Calculated properties

Formula  Space group  Case  Functional  Remark  Result
Bi3SbTe6  R-3m  substitutional silicon impurity at the tellurium site (SiTe), an ordered alloy, on the 6c site with 3 Bi neighbours at a mean 3.07 Å  r2SCAN+rVV10  -  Bader charge of the Si atom in charge state +4 0.45 e; Bader charge of the Si atom in charge state 0 -0.06 e; Bader charge of the Si atom in charge state -2 -0.19 e
a single Co adatom on two layers of pseudomorphic Re on Ru(0001)  -  -  PBEsol  the same calculation in r2SCAN+rVV10 missed its lab check on metal adatoms; the added element's arrangement is assumed  adatom binding energy relative to the free atom (negative = bound) -4.908 eV
a-InZnO (In:Zn = 2:1)  -  In atom (with a share of the trapped electrons; neighbours O at 2.12, 2.13, 2.16 and 2.47 Å; nearest metal In at 3.07 Å; 1.64 Å from the defect) at an O vacancy (charge 0; the missing O was bonded to 3 In; nearest metals In at 1.6 Å, In at 2.0 Å, In at 2.1 Å, Zn at 3.6 Å and Zn at 3.6 Å)  HSE06 on r2SCAN geometries  such values missed their lab check, which had only other elements; a learned potential made the glass; the sign means little, as η is near 1  quadrupole coupling constant C_Q of ¹¹⁵In -111 MHz; electric field gradient asymmetry parameter 0.90
aminated m-HfO2(001) with 3.8 bridging NH2/nm² and 3.8 bridging OH/nm²  -  C atom (bonded to H and 2 C) of intact adsorbed hexafluoroacetylacetone (enol), coverage 0.95 per nm²  r2SCAN on r2SCAN+rVV10 geometries  the surface is metastable, as it has a lower form; at best metastable, as a reacted form is lower; a bond of the surface opens  ground-state Bader charge of C 0.16 e; q_Bader(C) with the core hole (hole charge included) -1.18 e; change in adsorbate Bader electron population from the ground state to the core-hole state (overestimates electron transfer) 0.18
amorphous In-Ga-Zn oxide (In:Ga:Zn = 2:1:3)  -  O atom (bonded to 1 In and 3 Zn at 1.89 to 2.11 Å), defect-free, quenched sample 4  LAK on r2SCAN geometries  such values missed their lab check; a learned potential made the glass  oxygen-17 quadrupolar coupling C_Q 2.20 MHz
an extra H atom in amorphous Ti47N33O20  -  mean over cells, without zero-point energy  r2SCAN  not checked against measurements; a learned potential made the glass  solution energy E_sol at the lowest-energy site (per atom, referenced to H2 gas) -0.55 eV
hexagonal La2O3  P-3m1  substitutional silicon impurity at the lanthanum site (SiLa), charge 0, spin 1/2, about Cs symmetry, nucleus: La with 7 O at 2.37 to 2.84 Å, 3.92 Å from the atom with the most spin  r2SCAN on HSE06 geometries  hardly checked against measurements for such a metal; this charge is never the stable one; probably depends on the cell's size; the orbital term is left out, and may be large; the isotropic part lacks core polarization  ¹³⁹La Fermi contact hyperfine coupling -8.89 MHz; anisotropic ¹³⁹La hyperfine coupling constant b (A∥ = a + 2b) 2.92 MHz
m-ZrO2  -  titanium–fluorine defect pair (Ti_{Zr}–F_{i}), charge -2, spin 1/2, about C1 symmetry, nucleus: Zr with 7 O at 2.08 to 2.25 Å, 3.39 Å from the atom with the most spin  HSE06  not checked against measurements  e²qQ/h (⁹¹Zr) -23.5 MHz; asymmetry parameter η 0.25
reaction Ir(EtCp)(cod)* → Ir(cyclo[CCH2CH2CHCHCH2CH2CH])(EtCp)* + H* on Ir(100)  -  cod: 1,5-cyclooctadiene  harmonic transition-state theory on RPBE//rev-vdW-DF2  -  reactive sticking coefficient at 300 °C (log10) -13.1
CH3C(O)2CHC(CH2)O adsorbed on the Rh(100) surface  -  -  rev-vdW-DF2  this method missed its lab check  formation energy E_f with respect to gaseous CH4, H2O and H2 4.51 eV
a-InGaO (In:Ga = 1:2)  -  O atom (bonded to 1 In and 2 Ga; 3.63 Å from the defect) at an O vacancy holding two H (charge +2; as one H on metal and a hydroxyl; the missing O was bonded to 1 In and 2 Ga; nearest metals Ga at 1.9 Å, In at 2.2 Å, Ga at 2.5 Å, Ga at 2.8 Å and Ga at 3.6 Å)  r2SCAN  such values missed their lab check; a learned potential made the glass  oxygen-17 quadrupolar coupling C_Q 5.73 MHz; electric field gradient asymmetry parameter 0.18
shorted MIM structure with rhodium-terminated RhAl(001) plates and a (001)-oriented P4mm PbZr0.5Ti0.5O3 insulator  -  16 cation planes thick, ending in (Zr,Ti)O2 below and PbO above, ordered alloy, CsCl-type RhAl strained to fit the film, abrupt single-domain model, polarized toward the top interface, planes counted from the interface that the polarization points away from  r2SCAN+rVV10  not checked against measurements; the electrode is strained by up to 5.2%  mean Bader charge per cation in cation plane 1 2.38 e; mean Bader charge per cation in cation plane 2 1.41 e; mean Bader charge per cation in cation plane 3 2.46 e; mean Bader charge per cation in cation plane 4 1.40 e; mean Bader charge per cation in cation plane 5 2.46 e; mean Bader charge per cation in cation plane 6 1.40 e
a-InGaO (In:Ga = 2:1)  -  O atom (bonded to 4 In; to 3 In and 1 Ga without the defect; 3.67 Å from the defect) at an O vacancy (charge +2; the missing O was bonded to 2 In and 1 Ga; nearest metals In at 2.0 Å, In at 2.1 Å, Ga at 2.4 Å, In at 2.9 Å and Ga at 3.4 Å)  HSE06 on r2SCAN geometries  such values missed their lab check; a learned potential made the glass; includes a lasting rearrangement of the glass  oxygen-17 quadrupolar coupling C_Q -3.23 MHz
gas-phase dissociative ionization e⁻ + Zr(OMe)3(OSiMe3) → Zr(OMe)2(OSiMe3)⁺ (rearranged) + OCH3 + 2 e⁻  -  -  ωB97M-V//ωB97X-D3(BJ)  not checked against measurements  thermochemical threshold at 0 K 10.51 eV
Si2Cl6 adsorbed on Si-terminated PtSi(011) (axes b < a < c) precovered with 17.7 Pt per nm²  -  1.58 nm² cell  RPBE//rev-vdW-DF2  the same calculation in rev-vdW-DF2 missed its lab check on clean surfaces; it binds differently on the clean surface  change in adsorption energy relative to the clean surface (positive = weaker binding) 0.23 eV
lanthanum- and gadolinium-doped Pca2_1 Hf0.5Zr0.5O2 with the two dopants on 6.25% and 6.25% of the cation sites respectively and 3.12% of the O sites vacant for charge compensation  -  stress-free, one quasi-random Hf14Zr14La2Gd2O62 cell, single domain, axis 1 the long one and 3 along the polarization as counted from fluorite  r2SCAN  not checked against measurements  piezoelectric charge constant d33 -1.2 pm/V; piezoelectric charge constant d31 -0.9 pm/V; piezoelectric charge constant d32 -2.2 pm/V; piezoelectric charge constant d15 1.7 pm/V; piezoelectric charge constant d24 9.0 pm/V; substrate-clamped piezoelectric response d33,f along c -2.18 pm/V